Calculated properties

[r2SCAN+rVV10] KBBr3 (P21/c): electron effective mass perpendicular to the ab plane = 0.79 m_0, b-axis electron effective mass = 0.86 m_0, electron m* (∥ a) = 1.2 m_0
[r2SCAN meta-GGA] Ge2ON2 (Cc): average electron effective mass = 0.31 m_0
[r2SCAN+rVV10] RbLiSeCl6 (P312): formation energy per atom = -1.25 eV per atom
[r2SCAN+U] AgCuMgF6 (C2/c): largest sphere-integrated spin magnetisation = 0.82 μB, energy of the most stable non-altermagnetic spin configuration with respect to the most stable altermagnetic one = -8.6 meV per magnetic atom